Computed values

Compound  Case  Method  Remark  Result
In-Zn-O in the amorphous phase (In:Zn at. ratio 1:5)  Zn atom (bonded to 4 O at 1.93 to 2.01 Å), no defects, quench #5  HSE06 on r²SCAN geometries  such values missed their lab check; a learned potential made the glass  C_Q(⁶⁷Zn) -14.8 MHz
Ga-Zn-O in the amorphous phase (Ga:Zn at. ratio 1:1)  Zn atom (bonded to 4 O; 3.53 Å from the defect) at an O vacancy holding one H (charge -1; as H on metal; the missing O was bonded to 2 Ga and 1 Zn; nearest metals Zn at 1.7 Å, Ga at 1.9 Å, Zn at 2.5 Å, Zn at 3.0 Å and Ga at 3.1 Å)  r²SCAN  such values missed their lab check; a learned potential made the glass; metals trap two of the electrons; includes a lasting rearrangement of the glass  C_Q(⁶⁷Zn) 17.5 MHz; η (EFG) 0.88
In-Zn-O in the amorphous phase (In:Zn at. ratio 1:1)  Zn atom (bonded to 4 O; 3.94 Å from the defect) at an O vacancy holding one H (charge +1; as H on metal; the missing O was bonded to 1 In and 3 Zn; nearest metals In at 1.8 Å, Zn at 2.1 Å, Zn at 2.3 Å, Zn at 3.1 Å and Zn at 3.3 Å)  LAK on r²SCAN geometries  such values missed their lab check; a learned potential made the glass; includes a lasting rearrangement of the glass; the sign means little, as η is near 1  C_Q(⁶⁷Zn) 17.5 MHz
In-Zn-O in the amorphous phase (In:Zn at. ratio 2:1)  Zn atom (bonded to 4 O; to 5 O without the defect; 3.71 Å from the defect) at an O vacancy holding one H (charge +1; as H on metal; the missing O was bonded to 4 In; nearest metals In at 2.1 Å, In at 2.2 Å, In at 2.4 Å, In at 2.8 Å and Zn at 3.7 Å)  LAK on r²SCAN geometries  such values missed their lab check; a learned potential made the glass; the structure isn't a minimum in HSE06  C_Q(⁶⁷Zn) 31.4 MHz
amorphous In-Zn oxide (In:Zn = 1:2)  Zn atom (with a share of the trapped electrons; neighbours O at 1.90 and 2.05 Å; nearest metal Zn at 2.39 Å; 1.72 Å from the defect) at an O vacancy (charge 0; the missing O was bonded to 1 In and 3 Zn; nearest metals Zn at 1.7 Å, Zn at 1.8 Å, In at 2.2 Å, Zn at 2.7 Å and In at 3.0 Å)  HSE06 on r²SCAN geometries  such values missed their lab check; a learned potential made the glass; it may ionize in a larger cell; includes a lasting rearrangement of the glass  C_Q(⁶⁷Zn) 39.9 MHz; η (EFG) 0.84
Ga-Zn-O in the amorphous phase (Ga:Zn at. ratio 1:5)  Zn atom (bonded to 4 O; 3.25 Å from the defect) at an O vacancy (charge 0; the missing O was bonded to 4 Zn; nearest metals Zn at 1.5 Å, Zn at 1.8 Å, Zn at 1.9 Å, Zn at 2.5 Å and Zn at 3.3 Å)  r²SCAN  such values missed their lab check; a learned potential made the glass  C_Q(⁶⁷Zn) 28.4 MHz; η (EFG) 0.73
amorphous InGaZnO4 (cooled at 3 K/ps)  Zn atom (bonded to 4 O; 3.00 Å from the defect) at interstitial H (charge -1; as H on metal; nearest metals Zn at 1.6 Å, Ga at 1.7 Å, Zn at 3.0 Å, Ga at 3.2 Å and In at 3.3 Å)  LAK on r²SCAN geometries  such values missed their lab check; a learned potential made the glass; usually not the lowest form at this charge  C_Q(⁶⁷Zn) 27.1 MHz
amorphous Ga-Zn oxide (Ga:Zn = 2:1)  Zn atom (bonded to 4 O at 1.91 to 2.09 Å) (the higher in coupling of 2 such), defect-free, quenched sample 3  r²SCAN  such values missed their lab check; a learned potential made the glass  C_Q(⁶⁷Zn) 24.9 MHz; η (EFG) 0.58